## beta-Si3N4, missing nitrogen atom next to carbon substituting for silicon, charge 0, spin 1/2, on the N site with 3 Si at a mean 1.73 Å, about Cs symmetry, nucleus: N with 1 C at 1.46 Å and 2 Si at 1.76 to 1.78 Å, 1.46 Å from the atom with the most spin, mean of 2 alike
DD-PBE0 on HSE06 geometries results
¹⁴N Fermi contact hyperfine constant: -0.29 MHz
nitrogen-14 anisotropic hyperfine parameter (A∥ − a)/2: 2.91 MHz
Voronoi spin population of the atom: 0.053 electrons